{"formula": "bare Cu(111)", "case": "surface Cu atom (bonded to 9 Cu, and to N of the adsorbate; 0.2 Å above the adsorbate-free surface's top heavy atom; one of 2 alike) beside the adsorbed product of the step SiMe3(NMe2) → SiMe3* + NMe2*, coverage 1.14 per nm²", "xc": "r2SCAN on r2SCAN+rVV10 geometries", "remark": "the product may have lower forms", "Cu Bader charge (ground state) [e]": 0.18, "Bader charge of Cu with the core hole (hole charge included) [e]": 0.67}